According to r2SCAN shifted to the HSE06 gap, Li2CaNbF8 (I-4) has an onset of direct absorption at 1 per μm of 4.37 eV, a computed onset above band gap of 1.16 eV, an onset of direct absorption at 10 per μm of 8.72 eV, a direct absorption at 589 nm of 0.00 per μm and an efficiency of an ideal solar cell 0.5 μm thick by direct absorption of 0.4 %.
According to r2SCAN shifted to the HSE06 gap, rhombohedral Ra₂SrPoO₆ (R3̄, no. 148) has an onset of direct absorption at 1 per μm of 3.81 eV, a computed onset above band gap of 0.47 eV, an onset of direct absorption at 10 per μm of 4.19 eV, a direct absorption at 589 nm of 0.00 per μm and an efficiency of an ideal solar cell 0.5 μm thick by direct absorption of 0.5 %.
According to r2SCAN+U shifted to the HSE06 gap, trigonal ZnNiPdF₆ (P3̄1c, no. 163) has an onset of direct absorption at 1 per μm of 4.29 eV, a computed onset above band gap of 0.60 eV, an onset of direct absorption at 10 per μm of 5.23 eV, a direct absorption at 589 nm of 0.00 per μm and an efficiency of an ideal solar cell 0.5 μm thick by direct absorption of 0.0 %.
According to r2SCAN+rVV10 shifted to the HSE06 gap, triclinic C₁₁H₉Br₃Cu₂N₂O₂ (P1̄, no. 2) has an onset of direct absorption at 1 per μm of 3.10 eV, a computed onset above band gap of 0.18 eV, an onset of direct absorption at 10 per μm of 4.42 eV, a direct absorption at 589 nm of 0.00 per μm and an efficiency of an ideal solar cell 0.5 μm thick by direct absorption of 2.6 %.
According to r2SCAN+U shifted to the HSE06 gap, rhombohedral CrSb₃(PO₄)₆ (R3, no. 146) has an onset of direct absorption at 1 per μm of 4.80 eV, a computed onset above band gap of 0.70 eV, an onset of direct absorption at 10 per μm of 6.07 eV, a direct absorption at 589 nm of 0.00 per μm and an efficiency of an ideal solar cell 0.5 μm thick by direct absorption of 0.0 %.
At the r2SCAN+U shifted to the HSE06 gap level, rhombohedral CsK₂CeI₆ (R3, no. 146) shows an onset of direct absorption at 1 per μm of 5.03 eV, a computed onset above band gap of 0.63 eV, an onset of direct absorption at 10 per μm of 5.97 eV, a direct absorption at 589 nm of 0.00 per μm and an efficiency of an ideal solar cell 0.5 μm thick by direct absorption of 0.0 %.
At the r2SCAN+rVV10 shifted to the HSE06 gap level, monoclinic KHIF (Cm, no. 8) shows an onset of direct absorption at 1 per μm of 5.31 eV, a computed onset above band gap of 0.04 eV, an onset of direct absorption at 10 per μm of 6.07 eV, a direct absorption at 589 nm of 0.00 per μm and an efficiency of an ideal solar cell 0.5 μm thick by direct absorption of 0.0 %.
At the r2SCAN shifted to the HSE06 gap level, monoclinic Zr₂(AsO₄)₂(SO₄) (Cc, no. 9) shows an onset of direct absorption at 1 per μm of 6.62 eV, a computed onset above band gap of 0.12 eV, an onset of direct absorption at 10 per μm of 6.78 eV, a direct absorption at 589 nm of 0.00 per μm and an efficiency of an ideal solar cell 0.5 μm thick by direct absorption of 0.0 %.
According to r2SCAN+U shifted to the HSE06 gap, triclinic Na₂CeNpBr₈ (P1̄, no. 2) has an onset of direct absorption at 1 per μm of 3.57 eV, a computed onset above band gap of 0.21 eV, an onset of direct absorption at 10 per μm of 5.43 eV, a direct absorption at 589 nm of 0.00 per μm and an efficiency of an ideal solar cell 0.5 μm thick by direct absorption of 1.0 %.
According to r2SCAN shifted to the HSE06 gap, tetragonal CsKNp₂O₇ (P4/mmm, no. 123) has an onset of direct absorption at 1 per μm of 3.90 eV, a computed onset above band gap of 0.71 eV, an onset of direct absorption at 10 per μm of 3.98 eV, a direct absorption at 589 nm of 0.00 per μm and an efficiency of an ideal solar cell 0.5 μm thick by direct absorption of 0.4 %.
At the r2SCAN+rVV10 shifted to the HSE06 gap level, CeOAt (P4/nmm) shows an onset of direct absorption at 1 per μm of 3.70 eV, a computed onset above band gap of 0.12 eV, an onset of direct absorption at 10 per μm of 5.80 eV, a direct absorption at 589 nm of 0.00 per μm and an efficiency of an ideal solar cell 0.5 μm thick by direct absorption of 0.5 %.
According to r2SCAN shifted to the HSE06 gap, triclinic RaPuO₄(OH)·H₂O (P1̄, no. 2) has an onset of direct absorption at 1 per μm of 3.83 eV, a computed onset above band gap of 0.19 eV, an onset of direct absorption at 10 per μm of 4.09 eV, a direct absorption at 589 nm of 0.00 per μm and an efficiency of an ideal solar cell 0.5 μm thick by direct absorption of 0.3 %.
According to r2SCAN+rVV10 shifted to the HSE06 gap, hexagonal cesium magnesium chloride (P6₃/mmc, no. 194) has an onset of direct absorption at 1 per μm of 7.05 eV, a computed onset above band gap of 0.24 eV, an onset of direct absorption at 10 per μm of 7.79 eV, a direct absorption at 589 nm of 0.00 per μm and an efficiency of an ideal solar cell 0.5 μm thick by direct absorption of 0.0 %.
At the r2SCAN+rVV10 shifted to the HSE06 gap level, monoclinic Cs₃CeBi₂S₆ (C2/m, no. 12) shows an onset of direct absorption at 1 per μm of 4.75 eV, a computed onset above band gap of 1.91 eV, an onset of direct absorption at 10 per μm of 4.95 eV, a direct absorption at 589 nm of 0.00 per μm and an efficiency of an ideal solar cell 0.5 μm thick by direct absorption of 1.9 %.
According to r2SCAN shifted to the HSE06 gap, K4Na2TeO6 (P21/c) has an onset of direct absorption at 1 per μm of 4.88 eV, a computed onset above band gap of 0.74 eV, an onset of direct absorption at 10 per μm of 5.39 eV, a direct absorption at 589 nm of 0.00 per μm and an efficiency of an ideal solar cell 0.5 μm thick by direct absorption of 0.0 %.
According to r2SCAN shifted to the HSE06 gap, orthorhombic Ta₃O₇F (Cmmm, no. 65) has an onset of direct absorption at 1 per μm of 4.21 eV, a computed onset above band gap of 0.71 eV, an onset of direct absorption at 10 per μm of 4.57 eV, a direct absorption at 589 nm of 0.00 per μm and an efficiency of an ideal solar cell 0.5 μm thick by direct absorption of 0.1 %.
According to r2SCAN shifted to the HSE06 gap, monoclinic Ba₂BiV₂O₇(PO₄) (P2₁/c, no. 14) has an onset of direct absorption at 1 per μm of 4.62 eV, a computed onset above band gap of 0.07 eV, an onset of direct absorption at 10 per μm of 4.74 eV, a direct absorption at 589 nm of 0.00 per μm and an efficiency of an ideal solar cell 0.5 μm thick by direct absorption of 0.0 %.
According to r2SCAN+rVV10 shifted to the HSE06 gap, rhombohedral KSeH (R3m, no. 160) has an onset of direct absorption at 1 per μm of 3.81 eV, a computed onset above band gap of 0.02 eV, an onset of direct absorption at 10 per μm of 4.83 eV, a direct absorption at 589 nm of 0.00 per μm and an efficiency of an ideal solar cell 0.5 μm thick by direct absorption of 0.2 %.
According to r2SCAN shifted to the HSE06 gap+SOC, rhombohedral Ra₂PbThO₆ (R3̄, no. 148) has an onset of direct absorption at 1 per μm of 4.28 eV, a computed onset above band gap of 0.89 eV, an onset of direct absorption at 10 per μm of 4.28 eV, a direct absorption at 589 nm of 0.00 per μm and an efficiency of an ideal solar cell 0.5 μm thick by direct absorption of 0.0 %.
According to r2SCAN+rVV10 shifted to the HSE06 gap, monoclinic niobium pentafluoride (C2/m, no. 12) has an onset of direct absorption at 1 per μm of 7.34 eV, a computed onset above band gap of 0.36 eV, an onset of direct absorption at 10 per μm of 7.66 eV, a direct absorption at 589 nm of 0.00 per μm and an efficiency of an ideal solar cell 0.5 μm thick by direct absorption of 0.0 %.
At the r2SCAN shifted to the HSE06 gap level, triclinic ordered Na₀.₅Li₀.₅LaTi₂O₆ (P1, no. 1) shows an onset of direct absorption at 1 per μm of 4.17 eV, a computed onset above band gap of 0.32 eV, an onset of direct absorption at 10 per μm of 4.50 eV, a direct absorption at 589 nm of 0.00 per μm and an efficiency of an ideal solar cell 0.5 μm thick by direct absorption of 0.0 %.
According to r2SCAN shifted to the HSE06 gap, orthorhombic sodium monouranate (Pccn, no. 56) has an onset of direct absorption at 1 per μm of 4.44 eV, a computed onset above band gap of 0.47 eV, an onset of direct absorption at 10 per μm of 4.66 eV, a direct absorption at 589 nm of 0.00 per μm and an efficiency of an ideal solar cell 0.5 μm thick by direct absorption of 0.0 %.
At the r2SCAN+rVV10 shifted to the HSE06 gap level, Li2HfCl6 (P-31c) shows an onset of direct absorption at 1 per μm of 5.58 eV, a computed onset above band gap of 0.15 eV, an onset of direct absorption at 10 per μm of 5.73 eV, a direct absorption at 589 nm of 0.00 per μm and an efficiency of an ideal solar cell 0.5 μm thick by direct absorption of 0.0 %.
According to r2SCAN shifted to the HSE06 gap, hexagonal strontium hexaaluminate (P6₃mc, no. 186) has an onset of direct absorption at 1 per μm of 7.00 eV, a computed onset above band gap of 0.46 eV, an onset of direct absorption at 10 per μm of 8.37 eV, a direct absorption at 589 nm of 0.00 per μm and an efficiency of an ideal solar cell 0.5 μm thick by direct absorption of 0.0 %.
According to r2SCAN+rVV10 shifted to the HSE06 gap, monoclinic GaAsS₄ (P2₁/c, no. 14) has an onset of direct absorption at 1 per μm of 3.20 eV, a computed onset above band gap of 0.41 eV, an onset of direct absorption at 10 per μm of 3.50 eV, a direct absorption at 589 nm of 0.00 per μm and an efficiency of an ideal solar cell 0.5 μm thick by direct absorption of 2.9 %.
According to r2SCAN shifted to the HSE06 gap, tetragonal ZrSb₄O₁₂ (I4/mmm, no. 139) has an onset of direct absorption at 1 per μm of 3.50 eV, a computed onset above band gap of 0.50 eV, an onset of direct absorption at 10 per μm of 3.97 eV, a direct absorption at 589 nm of 0.00 per μm and an efficiency of an ideal solar cell 0.5 μm thick by direct absorption of 1.3 %.
According to r2SCAN shifted to the HSE06 gap, monoclinic Cu₃Ti₂Nb₂O₁₂ (C2/m, no. 12) has an onset of direct absorption at 1 per μm of 3.39 eV, a computed onset above band gap of 0.38 eV, an onset of direct absorption at 10 per μm of 3.50 eV, a direct absorption at 589 nm of 0.00 per μm and an efficiency of an ideal solar cell 0.5 μm thick by direct absorption of 1.9 %.
At the r2SCAN shifted to the HSE06 gap level, trigonal Rb₃Na₂CeF₉ (P3̄m1, no. 164) shows an onset of direct absorption at 1 per μm of 3.98 eV, a computed onset above band gap of 0.72 eV, an onset of direct absorption at 10 per μm of 6.05 eV, a direct absorption at 589 nm of 0.00 per μm and an efficiency of an ideal solar cell 0.5 μm thick by direct absorption of 0.4 %.
According to r2SCAN+rVV10 shifted to the HSE06 gap, orthorhombic Cs₂AuTaS₄ (Fddd, no. 70) has an onset of direct absorption at 1 per μm of 3.38 eV, a computed onset above band gap of 0.21 eV, an onset of direct absorption at 10 per μm of 3.65 eV, a direct absorption at 589 nm of 0.00 per μm and an efficiency of an ideal solar cell 0.5 μm thick by direct absorption of 1.7 %.
At the r2SCAN shifted to the HSE06 gap level, olivine Lu₂ZnS₄ shows an onset of direct absorption at 1 per μm of 3.87 eV, a computed onset above band gap of 0.52 eV, an onset of direct absorption at 10 per μm of 4.36 eV, a direct absorption at 589 nm of 0.00 per μm and an efficiency of an ideal solar cell 0.5 μm thick by direct absorption of 0.5 %.
According to r2SCAN+U+rVV10 shifted to the HSE06 gap, trigonal TlScVCl₆ (P3̄1c, no. 163) has an onset of direct absorption at 1 per μm of 3.27 eV, a computed onset above band gap of 0.05 eV, an onset of direct absorption at 10 per μm of 3.37 eV, a direct absorption at 589 nm of 0.00 per μm and an efficiency of an ideal solar cell 0.5 μm thick by direct absorption of 1.6 %.
At the r2SCAN shifted to the HSE06 gap level, trigonal Cs₃YTa₂O₈ (P3̄m1, no. 164) shows an onset of direct absorption at 1 per μm of 6.27 eV, a computed onset above band gap of 0.24 eV, an onset of direct absorption at 10 per μm of 6.76 eV, a direct absorption at 589 nm of 0.00 per μm and an efficiency of an ideal solar cell 0.5 μm thick by direct absorption of 0.0 %.